| formula | space group | theory | result |
|---|---|---|---|
| Rb2Ti2O5 (rubidium dititanate) | No. 12 | hybrid DFT (HSE06) | computed band gap 5.1 eV |
| NiCN2 (nickel cyanamide) | No. 194 | hybrid DFT (HSE06) | HSE06 band gap 3.29 eV |
| BeBrNSr | No. 64 | DFT (r2SCAN) | bulk modulus B 39 GPa |
| BiIn2GaS6 | P21/m | r2SCAN+rVV10 | volume per atom 23 Å³ per atom |